Compound & System & Theory & Remark & Molecular adsorption energy (negative if bound) [eV] \\
\hline
methyl-functionalized amorphous SiO2 (model of SiOCH) with 2.8 Si-CH3/nm² and 1.4 OH/nm² & hydridodimethylaluminium adsorbed, 1.45 nm² supercell & optB88-vdW//r2SCAN+rVV10 & not checked against measurements; one patch of a glass that a learned potential made; the slab may have a lower form & -1.14 \\
bare tungsten(110) & (cyclopentadienyl)tris(dimethylamido)hafnium adsorbed on a full inhibitor layer of thiophene (bound by thiophene → C4H4S*; 2.7 per nm²), less one molecule per cell,, 1.48 nm² supercell & rev-vdW-DF2//r2SCAN+rVV10 & not checked against measurements; its electronic state is in doubt & -0.90 \\